compound & symmetry & system & method & remark & maximum displacement of a host atom from its unrelaxed position [Å] \\
\hline
β-KP2SbSe6 & P21 & neutral Se vacancy (site 3 of 6), 40-atom cell & DFT-HSE06 & - & 0.742 \\
Ga2Al3BAs6 & Cm & neutral Ga interstitial, 72-atom cell & DFT-r2SCAN & - & 1.153 \\
Cd4Zn2S3Te3 & P3m1 & neutral Cd interstitial, 36-atom cell & DFT-r2SCAN & - & 0.264 \\
As₃GaIn₃Sb & P1 & neutral interstitial gallium, simulation box of 32 atoms & DFT-r2SCAN & doubtful: the result may have an error that comes from the set-up or the analysis & 2.663 \\
ScSe₈Zr₄ & R3̄m & neutral carbon at an interstitial site, simulation box of 26 atoms & DFT-r2SCAN & - & 0.935 \\
RuTa₁₅ & Pm3̄m & neutral tantalum-site vacancy (site 4 of 4), simulation box of 32 atoms & DFT-r2SCAN & - & 0.180 \\
AgAu₇In₆Sn₂ & Pmm2 & neutral interstitial indium, simulation box of 32 atoms & DFT-r2SCAN & - & 0.801 \\
IrLaP₂Ru & P4/nmm & neutral hydrogen at an interstitial site, simulation box of 30 atoms & DFT-r2SCAN & - & 0.078 \\
strontium phosphide & P3̄m1 & neutral xenon at an interstitial site, simulation box of 30 atoms & DFT-PBEsol & - & 0.129 \\
AlC₄Ti₈ & C2/m & neutral interstitial carbon, simulation box of 26 atoms & DFT-r2SCAN & - & 0.265 \\
Hf5CrN6 & P2/m & neutral N interstitial, 24-atom cell & DFT-PBEsol & - & 0.673 \\
Mo₃Se₈Ti & P6̄m2 & neutral hydrogen at an interstitial site, simulation box of 36 atoms & r²SCAN+D3(BJ) & - & 0.118 \\
AsN₂SZr₄ & P6̄m2 & neutral interstitial sulfur, simulation box of 32 atoms & DFT-r2SCAN & - & 0.417 \\
Cl₆HgInTl & P312 & neutral interstitial chlorine, simulation box of 27 atoms & DFT-r2SCAN & - & 0.626 \\
NaLiSiH6 & P312 & neutral Li-on-Si antisite, 72-atom cell & DFT-r2SCAN & - & 0.868 \\
Ge₂Hf₂Ti & P4/mbm & neutral carbon at an interstitial site, simulation box of 30 atoms & DFT-r2SCAN & - & 0.150 \\
Mg3La4Ag & P4/mmm & neutral La interstitial, 32-atom cell & DFT-PBEsol & - & 1.396 \\
HfPt₂S₈Sn & P1 & neutral copper at an interstitial site, simulation box of 24 atoms & r²SCAN+D3(BJ) & - & 0.168 \\
vanadium monoboride & Pnma & neutral boron-site vacancy, simulation box of 32 atoms & DFT-r2SCAN & - & 0.056 \\
BaLa8Ir4 & P-1 & neutral La interstitial, 26-atom cell & DFT-r2SCAN & - & 1.454 \\
Ti3IrCo2 & P4/mmm & neutral C interstitial, 24-atom cell & DFT-PBEsol & - & 0.352 \\
F₆Na₂Ru & P3̄1m & neutral fluorine-site vacancy, simulation box of 27 atoms & DFT-r2SCAN & - & 0.252 \\
Cd2HgTe3 & C2 & neutral Cd interstitial, 24-atom cell & DFT-r2SCAN & - & 1.777 \\
Ta4CoAl & P4/mcc & neutral O interstitial, 24-atom cell & DFT-r2SCAN & - & 0.248 \\
AlAu₂Ba₆ & Fmmm & neutral interstitial gold, simulation box of 27 atoms & DFT-r2SCAN & - & 0.151 \\
AgBi₂O₆Pt & R3 & neutral oxygen-site vacancy (3-fold site), simulation box of 30 atoms & DFT-PBEsol & - & 0.773 \\
Ba₆GaSb₂ & P31m & neutral hydrogen at an interstitial site, simulation box of 27 atoms & DFT-r2SCAN & - & 0.353 \\
Ga₁₂PdY₄ & Im3̄m & neutral nitrogen at an interstitial site, simulation box of 34 atoms & DFT-r2SCAN & - & 0.293 \\
GaBP2 & Pm & neutral Ga interstitial, 24-atom cell & DFT-r2SCAN & - & 1.379 \\
Au₄Ga₃La & P4/mmm & neutral interstitial gold, simulation box of 32 atoms & DFT-r2SCAN & - & 0.107 \\
CdHg₂SeTe₂ & Imm2 & neutral interstitial tellurium, simulation box of 30 atoms & DFT-r2SCAN & - & 1.441 \\
Sn8Si7C & P1 & neutral Sn vacancy (site 2 of 8), 32-atom cell & DFT-r2SCAN & - & 0.673 \\